First-principles data

| crystal | space group | system | method | result |
|---|---|---|---|---|
| MoS0.233Te1.767 | P63/mmc | random alloy | r2SCAN+rVV10 | mean nearest neighbour distances (Mo–S) 2.42 Å; mean nearest neighbour distances (Mo–Te) 2.72 Å |
| VBaOF$_{4}$ | Fdd2 | - | r2SCAN+U | net magnetic moment 0.14 μB per atom |